AlGa3Sb4 (No. 215) by revPBE → energy of mixing from GaSb and AlSb in the F-43m structure 2.777 meV/atom
AlGaSb2 (No. 115) by PBE (remark: doubtful: it includes the strain energy of another functional's geometry) → energy of mixing from GaSb and AlSb in the F-43m structure 3.103 meV/atom